Calculated properties

We ran r2SCAN on Pr$_{3}$NiGa in Pmc2$_{1}$ and found that its volume is 26 Å3/atom.

We ran r2SCAN on Pr3Pt3Sb4 in I-43d (remark: 4f moments left out) and found that its magnetic moment is 0.0 μB per atom.

We ran r2SCAN+rVV10 on RbYTe$_{2}$ in P6$_{3}$/mmc and found that its modulus of rigidity is 19 GPa and its elastic modulus is 47 GPa.

We ran AMSET without the carriers' screening of phonons (r2SCAN's bands fitted to HSE06's, with spin-orbit coupling) on ScInS$_{3}$ in Cmc2$_{1}$ and found that its p-type carrier mobility at 600 K computed with AMSET is 9 cm² V⁻¹ s⁻¹, its p-type PF_max (AMSET, 600 K) is 3.6 μW/(cm K²), its Seebeck coefficient calculated with AMSET at 600 K and a hole concentration of 10¹⁹ cm⁻³ is 356 μV K⁻¹, its peak p-type ZT at 600 K with an assumed lattice thermal conductivity is 0.18, its hole drift mobility along the second-best axis at T = 600 K from AMSET is 5 cm² V⁻¹ s⁻¹ and its polar optical phonon scattering rate of holes in the pure crystal at 600 K is 240.4 per ps.

We ran Ziman's formula (on r2SCAN's electron-phonon coupling, with PBEsol's spin-orbit correction) on CaAuSn in Imm2 and found that its d ln ρ$_{e}$-ph/dT at T = 300 K (r2SCAN, SOC-corrected where applicable) is 0.346 % per K.

We ran r2SCAN on Hf$_{4}$PdAg in P4/mmm and found that its E$_{f}$ is -0.3 eV per atom.

We ran r2SCAN on ordered V$_{5}$Ge$_{1.5}$Si$_{1.5}$ in Fmm2 and found that its E$_{f}$ is -0.5 eV per atom.

We ran r2SCAN+rVV10 on Cu$_{2}$ZnSiTe$_{2}$S$_{2}$ in C2 and found that its volume is 22 Å3/atom.

When the (100) Fe$_{6}$AlB$_{2}$ surface in Immm is calculated with r2SCAN, the surface energy per unit area is 2.4 J/m^2.

We ran HSE06 on SrAg$_{2}$SnSe$_{4}$ in I222 and found that its HSE06 maximum zone-center phonon frequency without the non-analytical term correction is 241 cm-1, its HSE06 differential Raman cross section per unit volume of the most intense peak above 50 cm⁻¹ is 5086.7 10⁻⁹ per cm and steradian, its HSE06 differential Raman cross section per unit volume summed over all non-LO lines above 50 cm⁻¹ is 10234.8 10⁻⁹ per cm and steradian, its area of the dominant Raman line normalised to that of the whole spectrum, from the HSE06 hybrid functional is 50 % and its frequency of the highest-intensity Raman-active mode at the HSE06 level is 195 cm-1.

When ordered Cd$_{0.5}$Zn$_{0.5}$GeP$_{2}$ in I$\bar{4}$ is calculated with r2SCAN+rVV10, the κ$_{L}$ along a at 300 K (BTE, r2SCAN) is 20.34 W/mK, the phonon thermal conductivity along b at 300 K from r²SCAN Boltzmann transport calculations is 20.34 W/mK, the phonon thermal conductivity along the c axis at 300 K from r2SCAN Boltzmann transport calculations is 19.62 W/mK, the phonon mean-free-path at a normalised accumulated thermal conductivity of 0.5 at 300 K (Peierls–Boltzmann equation, r²SCAN) is 371.0 nm, the directionally averaged lattice thermal conductivity κ$_{l}$ at 300 K for a monoisotopic composition (Peierls–Boltzmann equation, r2SCAN) is 21.37 W/mK and the four-phonon scattering rate of heat-carrying phonons normalized to their total rate at 300 K (Boltzmann equation, r2SCAN functional) is 10.0 %.

When TiV$_{3}$O$_{9}$ in C2/m is calculated with derived from displacements and Berry phases for the dielectric response (r2SCAN+U), the lowest polar transverse optical phonon frequency ω$_{TO}$ is 115 cm-1.